Calculated properties

crystal	symmetry	case	functional	remark	result	observed
rhombohedral KLi6TaO6	No. 166	-	r2SCAN meta-GGA	without LO-TO splitting	top zone-centre optical mode 734 cm⁻¹	-
η-Cu2In	-	-	r2SCAN+rVV10	-	bandwidth of hyperbolic dispersion 0.00 eV; chroma 3; CIE L* 86; redness (a*) -3; colour coordinate b* -1; smallest eigenvalue of the plasma frequency tensor 6.80 eV	-
rhombohedral NbSeCl	No. 160	gap: own, wavelength: 589, thickness: 500	r2SCAN with independent particles and r2SCAN's gap, where absorption reaches 1 per μm	by direct transitions alone, 0.28 eV above the indirect gap	absorption onset (α = 1 μm⁻¹) 1.42 eV	-
AgHgVO4	C2	-	HSE06 hybrid DFT	-	computed minimum vertical gap between the valence and conduction bands 3.22 eV	-
monoclinic La2BeO4	No. 14	-	DD-r2SCANH with spin-orbit coupling	-	Eg^dir − Eg (DD-r2SCANH) 0.02 eV	-
rhombohedral CaPbTi2O6	No. 146	-	r2SCAN+rVV10	-	mean refractive index change per unit pressure 9.08 10⁻³ per GPa; max. stress optical coefficient (SOC) 24.1 per TPa; maximum acousto-optical figure of merit n⁶p²/(ρv³) for longitudinal sound waves 20 10⁻¹⁵ s³/kg; Brillouin figure (n⁷p²/ρv)_max 721.5 10⁻⁹ m² s/kg	-
trigonal Mg2ZnP2	No. 156	-	HSE06 hybrid DFT	-	average volume per atom 18.4 Å^3/atom	-
tetragonal Li2BeSe2	No. 115	-	r2SCAN+rVV10	-	volumetric mass density 3.73 g/cm3; energy above the lowest-energy combination of other phases 113 meV atom⁻¹; atomisation energy per atom 3.62 eV/atom	-
trigonal KNaGeF6	No. 149	-	r2SCAN meta-GGA	-	magnetic moment per atom 0.00 μB/atom	-
Cs3ScGe3Cl12	R3m	-	r2SCAN+rVV10	-	maximum electromechanical coupling coefficient k_t² 19.0 %; maximum longitudinal piezoelectric strain coefficient 27.6 pC/N; maximum longitudinal piezoelectric constant e33 0.86 C/m2; largest thin-film transverse piezoelectric coefficient e31,f 0.37 C/m2; highest longitudinal piezoelectric g constant 215.8 mV m/N; largest ratio of the squared effective piezoelectric coefficient e31,f to the absolute permittivity 1.2 GPa	-
Hg3AsSe4I	P63mc	-	HSE06+D3	-	magnetic moment per atom 0.00 μB/atom	-
monoclinic AlNbO4	-	-	r2SCAN meta-GGA	-	static relative permittivity 11.2	static permittivity 12 (ceramic, microwave frequency)